Computed values

Calculations on an O atom (neighbours Ga at 1.90 Å (which has 4 O), Zn at 1.96 Å (4 O), Ga at 1.97 Å (4 O), Zn at 2.12 Å (5 O); 3.67 Å from the defect) at interstitial H (charge -1; as H on metal; nearest metals Zn at 1.6 Å, Ga at 1.7 Å, Zn at 3.0 Å, Ga at 3.2 Å and In at 3.3 Å) in amorphous InGaZnO4 (cooled at 3 K/ps) with DFT (r2SCAN) (remark: not checked against measurements; a learned potential made the glass; usually not the lowest form at this charge; without the cell's charged background, about 0.2 eV higher per unit of positive charge; with the core hole its sign may differ) yield an initial-state O 1s core-level binding energy shift relative to the O average in the defect-free film of 0.08 eV and an initial-state O 1s core-level binding energy shift relative to the same atom in the defect-free structure of -0.60 eV.
Calculations on an O atom (bonded to 5 Zn; to 4 Zn without the defect; 3.32 Å from the defect) at interstitial H (charge -1; as H on metal; nearest metals Zn at 1.6 Å, Zn at 1.8 Å, Zn at 2.2 Å, Zn at 3.3 Å and Zn at 3.3 Å) in a-In-Zn-O (cation ratio In:Zn = 1:5) with DFT (r2SCAN) (remark: not checked against measurements; a learned potential made the glass; usually not the lowest form at this charge; includes a lasting rearrangement of the glass; without the cell's charged background, about 0.2 eV higher per unit of positive charge; with the core hole its sign may differ) yield an initial-state O 1s core-level binding energy shift relative to the O average in the defect-free film of 0.09 eV and an initial-state O 1s core-level binding energy shift relative to the same atom in the defect-free structure of 0.03 eV.